Simulation summary

Task: estimate the HSE result for substitutional arsenic on the selenium site (As<sub>Se</sub>) (site 3 of 4) in MgZn<sub>2</sub>SSe<sub>2</sub> (Cm) (1 in 8).
Answer: theoretical gap between filled and empty levels 0.000 eV

Task: estimate the r²SCAN+D3(BJ) result for a neutral magnesium vacancy (V<sub>Mg</sub>) in MgSn<sub>2</sub>O<sub>3</sub> (Pmmn) (24-atom cell).
Answer: theoretical gap between filled and empty levels 0.000 eV

Task: estimate the r²SCAN result for a neutral aluminum-on-phosphorus antisite defect (Al<sub>P</sub>) (site 2 of 3) in Al<sub>7</sub>P<sub>6</sub>As (Imm2) (28-atom cell) (remark: doubtful: the moment doesn't fit the electron count, so bands are partly filled on this k-mesh).
Answer: theoretical gap between filled and empty levels 0.000 eV

Q: What does r²SCAN+rVV10 give for substitutional phosphorus (P<sub>C</sub>) in rhombohedral graphite (C) (1 in 64) (remark: doubtful: the moment doesn't fit the electron count, so bands are partly filled on this k-mesh)?
A: The theoretical gap between filled and empty levels is 0.000 eV.

Task: estimate the vdW-DF2 result for a neutral oxygen interstitial (O<sub>i</sub>) in Ag<sub>3</sub>PSe<sub>4</sub> (P-43n) (32-atom cell).
Answer: theoretical gap between filled and empty levels 0.000 eV

Task: estimate the HSE result for substitutional hafnium on the antimony site (Hf<sub>Sb</sub>) in BaSb<sub>2</sub>B<sub>2</sub>O<sub>7</sub> (R32) (1 in 8).
Answer: theoretical gap between filled and empty levels 0.000 eV

Q: What does DFT-LDA give for substitutional antimony on the selenium site (Sb<sub>Se</sub>) in PbSe<sub>2</sub> (I4/mcm) (1 in 16)?
A: The theoretical gap between filled and empty levels is 0.000 eV.

Q: What does HSE give for a neutral lithium interstitial (Li<sub>i</sub>) in Ba<sub>2</sub>SrNBi (P4/mmm) (30-atom cell)?
A: The theoretical gap between filled and empty levels is 0.000 eV.

Task: estimate the PBEsol+SOC result for stannite Cu<sub>2</sub>CdSnS<sub>4</sub>.
Answer: theoretical gap between filled and empty levels 0.000 eV

Task: estimate the r²SCAN50 result for a neutral Cl vacancy in Cs2TlTiCl6 (R-3) (30-atom cell).
Answer: theoretical gap between filled and empty levels 3.695 eV, net spin moment of the cell 4 μB and largest spin moment on one atom 1.630 μB

Task: estimate the HSE result for a neutral nitrogen vacancy (V<sub>N</sub>) in SrCaNI (P-6m2) (32-atom cell).
Answer: theoretical gap between filled and empty levels 0.000 eV

Task: estimate the GGA-PBEsol result for substitutional gallium on the lead site (Ga<sub>Pb</sub>) (site 1 of 2) in MgPb<sub>4</sub>Se<sub>5</sub> (C2/m) (1 in 12).
Answer: theoretical gap between filled and empty levels 0.000 eV

Task: estimate the rev-vdW-DF2 result for Ge<sub>11</sub>Si (C2).
Answer: theoretical gap between filled and empty levels 0.173 eV

Q: What does DFT-LDA give for substitutional selenium on the oxygen site (Se<sub>O</sub>) in inverse perovskite Ca<sub>3</sub>SnO (1 in 7)?
A: The theoretical gap between filled and empty levels is 0.000 eV.

Q: What does HSE give for a neutral phosphorus vacancy (Vac<sub>P</sub>) in MgMnVP<sub>2</sub>O<sub>8</sub>F<sub>2</sub> (P-1) (30-atom cell)?
A: The theoretical gap between filled and empty levels is 1.151 eV and the net spin moment of the cell is 7 μB.

Task: estimate the DFT-LDA result for a neutral Te vacancy (site 2 of 6) in CdHgTe2 (P3m1) (36-atom cell).
Answer: theoretical gap between filled and empty levels 0.037 eV

Task: estimate the r²SCAN result for substitutional germanium on the boron site (Ge<sub>B</sub>) in SrGa<sub>2</sub>B<sub>2</sub>O<sub>7</sub> (R32) (1 in 8).
Answer: theoretical gap between filled and empty levels 1.589 eV

Q: What does HSE give for a neutral calcium vacancy (V<sub>Ca</sub>) in CaAgBi (Cmc2<sub>1</sub>) (24-atom cell)?
A: The theoretical gap between filled and empty levels is 0.000 eV.

Q: What does HSE give for Co substituting for Ru in Ba2LaRuO6 (P-1) (1 in 4) (remark: not the ground state)?
A: The theoretical gap between filled and empty levels is 1.571 eV, the net spin moment of the cell is 11 μB and the largest spin moment on one atom is 1.946 μB.

Q: What does WC give for SnTaO<sub>3</sub> (C2)?
A: The theoretical gap between filled and empty levels is 0.000 eV.

Q: What does HSE give for a neutral nitrogen vacancy (V<sub>N</sub>) (site 3 of 3) in K<sub>2</sub>FeCuC<sub>6</sub>N<sub>6</sub> (P-1) (32-atom cell)?
A: The theoretical gap between filled and empty levels is 1.320 eV, the net spin moment of the cell is 1 μB and the largest spin moment on one atom is 0.780 μB.

Task: estimate the rVV10 result for substitutional phosphorus on the germanium site (P<sub>Ge</sub>) in orthorhombic CuGeO<sub>3</sub> (1 in 6) (remark: not the ground state).
Answer: theoretical gap between filled and empty levels 0.000 eV

Q: What does HSE give for Bi substituting for Zn (site 2 of 6) in CdZn6S7 (R3m) (1 in 18)?
A: The theoretical gap between filled and empty levels is 1.251 eV, the net spin moment of the cell is 1 μB and the largest spin moment on one atom is 0.367 μB.

Task: estimate the vdW-DF-C09 result for a neutral sulfur-on-tellurium antisite (site 2 of 3) in Hg5SSeTe3 (Cm, No. 8) (30-atom cell).
Answer: theoretical gap between filled and empty levels 0.000 eV